Computed values

compound & theory & remark & activation barrier from the adsorbed reactant [eV] \\
\hline
reaction Ta((CH3)3CN)(N(CH3)2)* → Ta((CH3)3CN)* + N(CH3)2* on Al-terminated Al3Ta(110) & optB88-vdW//rev-vdW-DF2 & the same calculation in rev-vdW-DF2 missed its lab check; an earlier saddle may be higher & 1.10 \\
reaction cyclo[CH(Si)CHCHCHCH]* → (Cp)* + Si* on Si-terminated MnP-type RhSi(011) (axes b < a < c) & RPBE//rev-vdW-DF2 & - & 0.40 \\